{"formula": "monoclinic W2NbMo5", "sg": "C2/m", "xc": "r2SCAN meta-GGA", "mean distance from the W site to its 14 nearest neighbours [Å]": 2.929}